First-principles data

compound, system, method, remark, ΔE of reaction with adsorbates at infinite separation [eV]
decomposition of adsorbed Ru(tmm)(CO) to adsorbed Ru(CO) and adsorbed trimethylenemethane on Ru(10-11), tmm: trimethylenemethane, r2SCAN+rVV10//rev-vdW-DF2, this method puts whole depositions too far uphill, -0.14
dissociation of adsorbed MoOCl into adsorbed MoCl and O on Mo(111), -, r2SCAN+rVV10//rev-vdW-DF2, this method puts whole depositions too far uphill, 0.14